First-principles data

## V₃PtN (Pm3̄m)
DFT-r2SCAN results
remark: without LO-TO splitting
top optical phonon: 708 cm⁻¹

## potassium hexafluoroplatinate(IV) (P3̄m1)
GW (G₀W₀@PBE) results
calculated smallest direct gap: 6.598 eV

## Mg₄SSe₂Te (I4̄2m)
AM05 results
volume: 28 Å³ per atom

## Ti₂CrIr₂NiAl₂ (P4̄m2)
PET-OMat-S (machine-learned potential) results
elastic constant C44: 112.6 GPa
Poisson's ratio (Hill average): 0.325
longitudinal speed of sound in a polycrystal: 5.527 km/s
transverse speed of sound in a polycrystal: 2.815 km/s
elastic Debye temperature: 391.5 K

## In4GeS3 (I4/mmm)
DFT-r2SCAN results
lattice constant a: 5.622 Å
lattice constant c: 11.20 Å
density: 5.890 g/cm³
mean distance to the nearest neighbour: 2.792 Å

## Mg₃Nb₂O₈ (C2/m)
DFT-HSE06 results
volume: 12 Å³ per atom

## rhombohedral perovskite lanthanum aluminate
LAK results
mean electron mass: 0.71 electron masses

## Y₄AgAuZn₂ (Pmm2)
DFT-HSE06 results
remark: doubtful: it includes the strain energy of another functional's geometry
energy of formation: -0.5 eV per atom

## LaPdSn₂ (Cmcm)
r2SCAN+SOC results
energy of formation: -0.9 eV per atom

## Sr₂TeSeV₄O₁₆ (C2/m), at p = 6 GPa
DFT-PBEsol results
mean electron mass: 1.26 electron masses

## MgSc₂SiO₆ (P6̄m2)
DFT-r2SCAN results
calculated band gap: 2.7 eV

## CuIn4AlO8 (F-43m)
DFT-r2SCAN results
volume: 13 Å³ per atom